DFT results

When niobium tungsten sulfide (NbW3S8) (P-6m2) is calculated with DFT (PBE) (remark: doubtful), the density of states within about 0.4 eV of the Fermi level is 0.186 states/eV per atom.
We ran PET-MAD-S 1.6 (machine-learned potential) on ordered NbSn0.5Ge0.5O4 (Cmm2) (remark: without LO-TO splitting) and found that its highest zone-center phonon is 818 cm⁻¹.
When KLiTa2O6 (R3) (+0.75% biaxial strain in the (0001) plane) is calculated with DFT (PBEsol), the energy relative to the unstrained cell is 0.488 meV/atom and the mean in-plane stress, positive in tension is 1.250 GPa.
When tungsten nickel silicide (WNiSi) (Amm2) (P = 12 GPa) is calculated with DFT (PBEsol), the longest distance from Ni to its first shell of neighbours is 2.724 Å and the change in volume is -3.963 %.
When K2SbNbO6 (Fm-3m) is calculated with DFT (PBE), the longitudinal speed of sound in a polycrystal is 7.944 km/s, the transverse speed of sound in a polycrystal is 4.773 km/s and the elastic Debye temperature is 668.7 K.
We ran PBE+U on Cs2Fe2As2O7 (Imm2) and found that its lattice constant a is 5.741 Å, its lattice constant b is 10.10 Å and its lattice constant c is 9.569 Å.
When Al3Ga2P3Sb2 (R3m) is calculated with DFT-LDA, the volume is 23 Å³ per atom.
When CsSrI3 (Pm-3m) is calculated with SevenNet-0+D3(BJ) (machine-learned potential), the volume is 52 Å³ per atom.